DFT results

* MoPt2Au2 [P-3m1, No. 164]: PBEsol density of states N(E) averaged over approximately EF ± 0.2 eV 0.865 states/eV per atom
* Ni3Si [Pm-3m, No. 221]: SCAN density of states N(E) averaged over approximately EF ± 0.2 eV 0.532 states/eV per atom, mean Fermi speed 1.584 10⁵ m/s
* ScPtPd2 [P4/mmm, No. 123]: mBEEF density of states N(E) averaged over approximately EF ± 0.2 eV 0.707 states/eV per atom, mean Fermi speed 3.842 10⁵ m/s
* CaGe [Cmcm], -1.5% biaxial strain in the (001) plane: r2SCAN density of states N(E) averaged over approximately EF ± 0.2 eV 0.350 states/eV per atom, mean Fermi speed 4.054 10⁵ m/s, E(ε) − E(0) 4.020 meV atom⁻¹, average in-plane stress (tensile positive) -1.816 GPa
* La2Y2Sn2O [I4/mmm, No. 139]: HSE06 density of states N(E) averaged over approximately EF ± 0.2 eV 0.852 states/eV per atom
* InPb [P4/mmm]: PBEsol density of states N(E) averaged over approximately EF ± 0.2 eV 0.496 states/eV per atom, mean Fermi speed 12.50 10⁵ m/s
* Nb4MoC2N3 [P-6m2]: AM05 density of states N(E) averaged over approximately EF ± 0.2 eV 0.343 states/eV per atom
* Y2Ni2Te [P-6m2], -2% biaxial strain in the (0001) plane: PBEsol density of states N(E) averaged over approximately EF ± 0.2 eV 1.110 states/eV per atom, E(ε) − E(0) 7.114 meV atom⁻¹, average in-plane stress (tensile positive) -2.780 GPa
* Sr2PdCu [R3m]: mBEEF density of states N(E) averaged over approximately EF ± 0.2 eV 0.657 states/eV per atom, mean Fermi speed 4.853 10⁵ m/s
* HfRuCoGa [F-43m]: AM05 density of states N(E) averaged over approximately EF ± 0.2 eV 0.133 states/eV per atom
* AuPd2Zn [I4/mmm, No. 139]: PBEsol density of states N(E) averaged over approximately EF ± 0.2 eV 0.292 states/eV per atom, mean Fermi speed 8.072 10⁵ m/s, Voigt–Reuss–Hill shear modulus 41.74 GPa, Hill-averaged Young's modulus 116.0 GPa, second-order elastic constant C11 204.9 GPa, second-order elastic constant C12 148.7 GPa
* CuZn2Ga [P63/mmc, No. 194], keeping the RhZn2Ga lattice: PBEsol density of states N(E) averaged over approximately EF ± 0.2 eV 0.298 states/eV per atom
* TaV2Mo5 [I4/mmm, No. 139]: v2-sregTM density of states N(E) averaged over approximately EF ± 0.2 eV 0.536 states/eV per atom
* PdNiCuSn [I-4m2, No. 119]: HSE06 density of states N(E) averaged over approximately EF ± 0.2 eV 0.289 states/eV per atom, mean Fermi speed 8.986 10⁵ m/s
* ZrNb2Mo3 [P4/mmm], on the lattice of TiNb2Mo3: HSE06 density of states N(E) averaged over approximately EF ± 0.2 eV 0.802 states/eV per atom
* BaAuAl6 [P4/mmm]: BLYP density of states N(E) averaged over approximately EF ± 0.2 eV 0.274 states/eV per atom
* WZrSiGe [Pmm2, No. 25]: PBEsol density of states N(E) averaged over approximately EF ± 0.2 eV 0.387 states/eV per atom
* Hf2W [I4/mmm, No. 139]: WC density of states N(E) averaged over approximately EF ± 0.2 eV 1.425 states/eV per atom, mean Fermi speed 3.365 10⁵ m/s
* Ti3Cu2Al3 [P3m1, No. 156]: revTPSS density of states N(E) averaged over approximately EF ± 0.2 eV 0.633 states/eV per atom, spin polarization P close to the Fermi level -15.67 %, largest single-site spin moment (m_max) 0.840 μB
* In4Bi [P-3m1, No. 164], -0.8% [1-100] uniaxial strain: LDA density of states N(E) averaged over approximately EF ± 0.2 eV 0.416 states/eV per atom, E(ε) − E(0) 0.145 meV atom⁻¹, axial stress under uniaxial loading (tensile positive) -0.195 GPa
* LaCuIn2Si [Imm2, No. 44]: PBEsol density of states N(E) averaged over approximately EF ± 0.2 eV 0.516 states/eV per atom
* Pt7Ag [Fm-3m, No. 225], keeping the Pt7Ni lattice: PBEsol+SOC (remark: doubtful) density of states N(E) averaged over approximately EF ± 0.2 eV 1.189 states/eV per atom
* LaAuPd2 [R3m, No. 160]: AM05 density of states N(E) averaged over approximately EF ± 0.2 eV 0.542 states/eV per atom, mean Fermi speed 4.387 10⁵ m/s
* Ti3Ir2NiAl3 [P-62m, No. 189]: WC density of states N(E) averaged over approximately EF ± 0.2 eV 0.375 states/eV per atom